Simulation summary

compound; space group; functional; result
Al8Y3Sr; No. 160; r2SCAN; volume 20.9 Å³ per atom
La4Ni3Si; Pmm2; r2SCAN; bulk modulus 62 GPa